According to LAK, a tetragonal AgBGeO4(100) slab [I-4, tetragonal] (12.1 Å film) (remark: doubtful: it includes the strain energy of another functional's geometry) has an E_surf of 1.3 J/m2.
According to PET-OMat-S (machine-learned potential), a hexagonal La2Ni3Ge(11-20) slab [P-6m2, hexagonal] (6.1 Å film) has an E_surf of 1.2 J/m2.
According to r2SCAN, a tetragonal MnCo3Al2(101) slab [P4/mmm, tetragonal] (10.7 Å film) (remark: doubtful: the cell isn't fully relaxed) has an E_surf of 2.5 J/m2.
According to LDA, a tetragonal ordered Ba2.5Ca0.5Mg2(101) slab [P4/mmm, tetragonal] (12.6 Å film) (remark: doubtful: it includes the strain energy of another functional's geometry) has an E_surf of 0.8 J/m2.
According to EAM (force field), the (010) surface of TiMo [Pmmn] (6.7 Å film) has an E_surf of 1.7 J/m2.
At the PBEsol level, a L10 PdCd(110) slab (10.6 Å film) shows an E_surf of 1.2 J/m2.
According to PBEsol, a tetragonal K2CdSiTe4(100) slab [I-42m, tetragonal] (12.7 Å film) has an E_surf of 0.2 J/m2.
According to HSE06, a monoclinic La4RhIn(001) slab [C2/c, monoclinic] (11.2 Å film) (remark: doubtful: it includes the strain energy of another functional's geometry) has an E_surf of 0.8 J/m2.
According to PET-OMAD-S (machine-learned potential), a trigonal Pt3GeBi5(10-10) slab [P31m, trigonal] (17.1 Å film) has an E_surf of 0.7 J/m2.
According to PET-OMat-S+D3(BJ) (machine-learned potential), a rhombohedral RbCaCl3(11-20) slab [R3c, rhombohedral] (11.3 Å film) has an E_surf of 0.4 J/m2.
At the HSE06 level, the (11-20) surface of Mg3TiRh4 [R-3m] (6.5 Å film) (remark: doubtful: it includes the strain energy of another functional's geometry) shows an E_surf of 1.8 J/m2.
At the LDA level, an orthorhombic ordered Sc0.6Ga0.4N(010) slab [Immm, orthorhombic] (6.7 Å film) (remark: doubtful: it includes the strain energy of another functional's geometry) shows an E_surf of 1.3 J/m2.
At the PBEsol level, the (010) surface of ScBiSe3 [P21/m] (7.9 Å film) shows an E_surf of 0.5 J/m2.
According to r2SCAN, the (100) surface of MnFe2Ni3 [C2/m] (3.7 Å film) has an E_surf of 2.3 J/m2.
At the vdW-DF-cx level, a monoclinic Ni6AuZn5(001) slab [P2/m, monoclinic] (6.2 Å film) (remark: doubtful: it includes the strain energy of another functional's geometry) shows an E_surf of 2.3 J/m2.
At the HSE12s level, the (100) surface of Ru2CuAl3 [Pmma] (10.4 Å film) (remark: doubtful: it includes the strain energy of another functional's geometry) shows an E_surf of 2.2 J/m2.
At the AM05 level, the (100) surface of NbSiSb [P4/nmm] (9.1 Å film) (remark: doubtful: it includes the strain energy of another functional's geometry) shows an E_surf of 1.9 J/m2.
According to HISS, a rhombohedral ordered Hg0.75Zn0.25Te(11-20) slab [R3m, rhombohedral] (4.5 Å film) (remark: doubtful: it includes the strain energy of another functional's geometry) has an E_surf of 0.1 J/m2.
At the HSE06 level, the (10-11) surface of Sc4HfN4 [R-3m] (5.5 Å film) (remark: doubtful: it includes the strain energy of another functional's geometry) shows an E_surf of 2.4 J/m2.
At the PBEsol level, the (10-10) surface of Sc4Ag2InAl [R-3m] (4.2 Å film) shows an E_surf of 1.4 J/m2.
At the HSE06 level, an orthorhombic CaMg2S3(010) slab [Immm, orthorhombic] (13.5 Å film) shows an E_surf of 0.4 J/m2.
According to HSEsol, a triclinic CdGe2O5(010) slab [P-1, triclinic] (9.9 Å film) (remark: doubtful: it includes the strain energy of another functional's geometry) has an E_surf of 1.3 J/m2.
According to PBEsol, an orthorhombic LiCaSb(001) slab [Pnma, orthorhombic] (4.1 Å film) has an E_surf of 0.7 J/m2.
At the r2SCAN+SOC level, an orthorhombic Pd3Au4(010) slab [Immm, orthorhombic] (9.8 Å film) (remark: doubtful: it includes the strain energy of another functional's geometry) shows an E_surf of 1.5 J/m2.